Calculated properties

formula  symmetry  theory  result
ZnCd2SSe2  P3m1  LDA  density of states within about 0.2 eV of the Fermi energy 0.281 states/eV per atom
YHfAs  P4/nmm  optB86b-vdW  density of states within about 0.2 eV of the Fermi energy 0.786 states/eV per atom
rock-salt germanium carbide  -  PBEsol+SOC  density of states within about 0.2 eV of the Fermi energy 0.421 states/eV per atom; mean carrier speed at the Fermi energy 6.921 10⁵ m/s
Mo2AuC  R3m  r2SCAN  density of states within about 0.2 eV of the Fermi energy 0.739 states/eV per atom; mean carrier speed at the Fermi energy 3.311 10⁵ m/s; orientationally averaged unscreened plasma frequency 4.354 eV; free-carrier plasma energy in the ab plane 4.652 eV; bare c-axis plasma frequency ω_p,c 3.688 eV; mean ρ_0 × λ over crystal directions 9.961 10⁻¹⁶ Ω m²